{"formula": "bare W(110)", "case": "Zn atom (bonded to 2 C, and to 4 W of the surface) of intact adsorbed ZnEt2, coverage 0.88 per nm²", "xc": "r²SCAN+rVV10", "remark": "at best metastable, as a reacted form is lower", "d_min(Zn–C) [angstrom]": 1.98, "longest Zn–C bond length [angstrom]": 2.25, "shortest adsorbate–surface Zn–W distance [angstrom]": 2.57, "maximum Zn–W bond distance to the substrate [angstrom]": 3.14, "height along the surface normal, measured from the adsorbate-free slab's topmost heavy atom [angstrom]": 2.1}